DFT results

Q: What does r2SCAN with HSE06 band edges give for the WN/ZnO (000-1) contact (remark: this method failed its lab check)?
A: The Schottky barrier to the conduction band is 2.15 eV and the Schottky barrier to the valence band is 0.34 eV.

Q: What does r2SCAN with HSE06 band edges give for NbS on ZnO(000-1) (remark: this method failed its lab check)?
A: The Schottky barrier to the conduction band is 0.47 eV and the Schottky barrier to the valence band is 2.03 eV.

Q: What does r2SCAN+rVV10 give for a Mg2Si (110)/CaCN2 (01-12) stack?
A: The work of separation is 0.74 J/m^2, the shortest nearest-neighbor distance across the interface is 2.18 Å and the interfacial dipole shift is 1.43 eV.

Task: estimate the HSE06 hybrid DFT result for Zr substituting for Ti at the Ti5Si3(10-11)/Si(001) interface (1.69×10¹⁴/cm²) (remark: an idealized interface; the same calculation in r2SCAN failed its lab check).
Answer: Δφ_Bn, doped minus clean interface -0.07 eV

Task: estimate the r2SCAN+rVV10 result for a hexagonal La (0001)/MoSe2 (0001) stack.
Answer: shortest nearest-neighbor distance across the interface 3.02 Å and interfacial dipole shift -1.07 eV

Task: estimate the a dielectric-dependent hybrid + SOC result for AgTaO3/NaNb0.75Sb0.25O3 on NaNb0.75Sb0.25O3(001) (remark: this method failed a lab check: barrier for electrons).
Answer: conduction band step from AgTaO3 to NaNb0.75Sb0.25O3 -0.323 eV

Q: What does r2SCAN+rVV10 give for CuAu(101) on ZnO(11−20) (wurtzite structure)?
A: The vertical distance across the interface is 2.13 Å.

Task: estimate the r2SCAN with hybrid band edges result for amorphous Zr0.9Al0.1O1.95 on 4H-SiC (remark: a learned potential made the glass).
Answer: valence band discontinuity (barrier for holes) 2.078 eV

Q: What does HSE06 + SOC give for the junction between Ga0.75In0.25As and AlP on GaAs(001)?
A: The conduction band step from Ga0.75In0.25As to AlP is -0.072 eV, the valence band step from AlP to Ga0.75In0.25As is 1.008 eV, the calculated band gap of Ga0.75In0.25As is 0.950 eV and the calculated band gap of AlP is 1.886 eV.

Q: What does r2SCAN+rVV10 give for a V5Si3 (100)/MgF2 (100) stack (remark: this method failed a lab check: work of separation)?
A: The work of separation is 0.97 J/m^2.

Task: estimate the r2SCAN+rVV10 result for an Y2C3 (110)/SnO2 (100) stack (remark: this method failed a lab check: work of separation).
Answer: work of separation 3.55 J/m^2

Q: What does r2SCAN+rVV10 with HSE06 band edges give for a ZnSiAs2 (110)/CuCl (110) heterostructure (remark: this method missed its lab check)?
A: The valence band step from CuCl to ZnSiAs2 is 0.70 eV and the conduction band step from CuCl to ZnSiAs2 is 0.03 eV.

Q: What does r2SCAN+rVV10 give for Ta-terminated ε-Fe2N-structured Ta2N (0001) covered by Sn (100)?
A: The work of separation is 3.43 J/m^2, the angle of contact is 0 ° and the vertical distance across the interface is 2.28 Å.

Task: estimate the r2SCAN+rVV10 result for Cmcm Al2TiO5(010) on P-3m1 SnS2(0001).
Answer: work of separation 0.31 J/m^2, shortest nearest-neighbor distance across the interface 2.95 Å and interfacial dipole shift 0.12 eV

Task: estimate the r2SCAN+rVV10 result for a NiAl (110)/SrBi2Ta2O9 (110) stack (remark: this method failed a lab check: work of separation).
Answer: work of separation 1.10 J/m^2

Task: estimate the r2SCAN+rVV10 with HSE06 band edges result for VN (100) on As2O5 (100) (remark: this method failed a lab check: a barrier's change between two metals on one substrate).
Answer: Schottky barrier to the conduction band 0.27 eV and Schottky barrier to the valence band 3.52 eV